Calculations on gold(III) phosphate (AuPO<sub>4</sub>) (No. 15) with HISS yield a computed largest spacing between adjacent energy levels near the Fermi level of 4.574 eV and a computed highest occupied to lowest unoccupied eigenvalue gap of 4.574 eV.

With DFT-r2SCAN, we obtain for a neutral indium-site vacancy (site 1 of 2) in ScInN<sub>2</sub> (No. 47) (24 atoms/cell) (remark: doubtful: the moment doesn't fit the electron count, so bands are partly filled on this k-mesh) a computed largest spacing between adjacent energy levels near the Fermi level of 1.386 eV and a computed highest occupied to lowest unoccupied eigenvalue gap of 0.000 eV.

With DFT-PBEsol, we obtain for W substituting for Zr in ZrGeO4 (I41/a) (1 in 4) (remark: doubtful: the run may have ended in a false, metastable or unconverged electronic or spin state) a computed largest spacing between adjacent energy levels near the Fermi level of 2.399 eV and a computed highest occupied to lowest unoccupied eigenvalue gap of 0.112 eV.

With DD-r2SCANH, we obtain for a chlorine substitutional on oxygen (site 4 of 5) in Na<sub>2</sub>H<sub>4</sub>NiSe<sub>2</sub>O<sub>10</sub> (No. 2) (1 out of 20) (remark: doubtful) a computed largest spacing between adjacent energy levels near the Fermi level of 3.654 eV.

Calculations on a neutral indium-site vacancy in Li<sub>2</sub>InAlSe<sub>4</sub> (No. 121) (40 atoms/cell) with DFT-HSE06 (remark: doubtful) yield a computed largest spacing between adjacent energy levels near the Fermi level of 1.126 eV.

Calculations on a neutral Se vacancy (next to 2 Sb and 1 Sc) in a sheet of ScSbSe2Te (30-atom cell) with DFT-HSE06 yield a computed largest spacing between adjacent energy levels near the Fermi level of 0.465 eV and a computed highest occupied to lowest unoccupied eigenvalue gap of 0.465 eV.

With DFT-PBEsol, we obtain for a ruthenium substitutional on tantalum (site 2 of 2) in anosovite-type tritantalum pentanitride (1 out of 18) (remark: doubtful: the moment doesn't fit the electron count, so bands are partly filled on this k-mesh) a computed largest spacing between adjacent energy levels near the Fermi level of 0.304 eV and a computed highest occupied to lowest unoccupied eigenvalue gap of 0.000 eV.

Calculations on Mg<sub>2</sub>BeCd<sub>3</sub>Te<sub>6</sub> (No. 156) with DFT-PBEsol yield a computed largest spacing between adjacent energy levels near the Fermi level of 1.111 eV and a computed highest occupied to lowest unoccupied eigenvalue gap of 1.111 eV.

Calculations on a neutral oxygen-site vacancy in MgMnTeO<sub>6</sub> (No. 149) (27 atoms/cell) with DFT-PBEsol (remark: not the ground state) yield a computed largest spacing between adjacent energy levels near the Fermi level of 0.866 eV and a computed highest occupied to lowest unoccupied eigenvalue gap of 0.866 eV.

With DFT-HSE06, we obtain for ceria (ceric oxide) a computed largest spacing between adjacent energy levels near the Fermi level of 3.628 eV and a computed highest occupied to lowest unoccupied eigenvalue gap of 3.628 eV. Experiment gives it a band gap of 3.2 eV (bulk).

Calculations on a sulfur substitutional on tellurium (site 2 of 4) in WMo<sub>2</sub>Se<sub>2</sub>Te<sub>4</sub> (No. 156) (1 out of 28) with HISS yield a computed largest spacing between adjacent energy levels near the Fermi level of 0.946 eV and a computed highest occupied to lowest unoccupied eigenvalue gap of 0.946 eV.

With DD-RSH-CAM, we obtain for an erbium substitutional on titanium in orthorhombic barium metatitanate (1 out of 8) (remark: doubtful) a computed largest spacing between adjacent energy levels near the Fermi level of 4.865 eV. Experiment gives BaTiO3 (P4mm) a band gap of 3.2 eV (undoped).